Computed values

adsorbed Si2H6 on Rh(111) with preadsorbed Si at 9.9 atoms/nm², cell cross-section 1.01 nm^2
functional: rev-vdW-DF2
largest Si-H bond length inside the adsorbate: 1.50 angstrom
r(Si–Si) within the adsorbate: 2.35 angstrom

SiH2OC(CF3)(CHC(CF3)(O)) on Ir(211)
functional: rev-vdW-DF2
remark: a pose with a barely broken bond is lower; some starts fell apart, so it may be short-lived
largest Si-H bond length inside the adsorbate: 1.50 angstrom
largest C-F bond length inside the adsorbate: 1.37 angstrom

SiH4 adsorbed on the O-precovered (7.3 nm⁻²), Si-terminated (112) surface of tetragonal MoSi2, cell cross-section 1.24 nm^2
functional: rev-vdW-DF2
remark: the surface itself rearranges; the layer rearranges into a lower form than its reference; the layer has a lower arrangement that the search missed; may include a further rebuilding of the surface
largest Si-H bond length inside the adsorbate: 1.51 angstrom

cyclo[C(CH2CH3)(SiH2)CHCHCHCH] adsorbate on IrSi(011) with Si termination (axes b < a < c)
functional: rev-vdW-DF2
largest Si-H bond length inside the adsorbate: 1.68 angstrom